tetragonal SrRhSn$_3$ (#107) | DFT (r2SCAN) | imaginary part of the interband dielectric function at 3 eV: 11 | imaginary part of the interband dielectric function at 5 eV: 7.7
K2TbDyS4 (P2/m) | r2SCAN+rVV10 | m$_h$* along a: 0.61 m_e | effective hole mass parallel to b: 0.61 m_e | hole effective mass perpendicular to the ab plane: 3.6 m_e